Calculated properties

[r2SCAN] Ti2CoIr2CuAl2 (space group P-4m2): calculated band gap with SOC = 0.00 eV
[r2SCAN] Ca3Au4In7 (space group C2/m): calculated band gap with SOC = 0.00 eV
[r2SCAN] ZrPt2 (space group I4/mmm): calculated band gap with SOC = 0.00 eV
[r2SCAN+rVV10] MnUSe4 (space group P2/m): calculated band gap with SOC = 0.00 eV
[r2SCAN] Ta6VPt (space group Pm-3): calculated band gap with SOC = 0.00 eV
[r2SCAN] Ba6Pt3Ag (space group P21/m): calculated band gap with SOC = 0.00 eV
[r2SCAN] Y2Ni4GeSb3 (space group P-4m2): calculated band gap with SOC = 0.00 eV
[HSE06] KCr2HfO8 (space group C2/m): calculated band gap with SOC = 0.24 eV
[r2SCAN+rVV10] Ti3Te4 (space group P63/m): calculated band gap with SOC = 0.00 eV
[r2SCAN] CaPtIn3 (space group I4mm): calculated band gap with SOC = 0.00 eV
[r2SCAN] Mg5AgAu2 (space group Pbam): calculated band gap with SOC = 0.00 eV
[r2SCAN] YbPtH4 (space group Cmcm): calculated band gap with SOC = 0.00 eV